First-principles data

[HSE06] β-Si3N4, pair made of a H interstitial defect and a Si-on-N antisite defect (H_i–Si_N), on the N site with 3 Si neighbours at a mean 1.74 Å, net spin 1 μB at charge -1 and 0 μB at charge -2, in a metastable form at charge -2 (remark: one charge is never the lowest (negative U); the pair isn't bound at some charges; such barriers missed their lab check, and real ones can be far lower): classical capture barrier from the configuration-coordinate curves (electron capture at charge -1) = 0.03 eV, Marcus capture barrier (electron capture at charge -1) = 0.02 eV, Marcus capture barrier (hole capture at charge -2) = 2.49 eV
[HISS] wurtzite AlN, pair made of a vacancy on the Al sublattice and Al-site Si (VAl–SiAl), net spin 2 μB at charge 0 and 1 μB at charge -1 (remark: from an extrapolated curve; such barriers missed their lab check, and real ones can be far lower): classical capture barrier from the configuration-coordinate curves (hole capture at charge -1) = 0.87 eV
[HISS] wurtzite ZnO [No. 186], Zn-site Mo (MoZn), net spin 0 μB at charge +4 and 1 μB at charge +3 (remark: an unsure charge correction; from an extrapolated curve; such barriers missed their lab check, and real ones can be far lower): classical capture barrier from the configuration-coordinate curves (electron capture at charge +4) = 0.50 eV
[DD-r2SCAN] α-Al2O3 [No. 167], Ag interstitial defect (Ag_i), net spin 0 μB at charge +1 and 1 μB at charge 0 (remark: the same atoms are lower as another defect; one charge is never the lowest (negative U); from an extrapolated curve; such barriers missed their lab check, and real ones can be far lower): classical capture barrier from the configuration-coordinate curves (electron capture at charge +1) = 0.00 eV, Marcus capture barrier (electron capture at charge +1) = 0.01 eV
[HSE06] diamond cubic Si [No. 227], pair made of a F interstitial defect and Sb at a substitutional site (F_i–Sb_Si), net spin 0 μB at charge +2 and 1 μB at charge +1 (remark: one charge is never the lowest (negative U); the pair isn't bound at some charges; such barriers missed their lab check, and real ones can be far lower): classical capture barrier from the configuration-coordinate curves (hole capture at charge +1) = 0.15 eV
[HSE06] monoclinic HfO2, pair made of a vacancy on the O sublattice and Hf-site Ba (VO–BaHf), on the O site with 3 Hf neighbours at a mean 2.08 Å, net spin 0 μB at charge 0 and 1 μB at charge -1 (remark: from an extrapolated curve; such barriers missed their lab check, and real ones can be far lower): classical capture barrier from the configuration-coordinate curves (electron capture at charge 0) = 0.02 eV, Marcus capture barrier (electron capture at charge 0) = 0.02 eV
[r2SCAN] zinc-blende InP [F-43m], Sb on In's site, net spin 0 μB at charge +2 and 1 μB at charge +1 (remark: from an extrapolated curve; such barriers missed their lab check, and real ones can be far lower): classical capture barrier from the configuration-coordinate curves (electron capture at charge +2) = 0.05 eV
[DD-r2SCAN] wurtzite BeO [P63mc], B on Be's site, net spin 0 μB at charge -1 and 1 μB at charge -2 (remark: it has rearranged away from the named sites; one charge is never the lowest (negative U); one vibration describes it poorly; such barriers missed their lab check, and real ones can be far lower): classical capture barrier from the configuration-coordinate curves (electron capture at charge -1) = 0.45 eV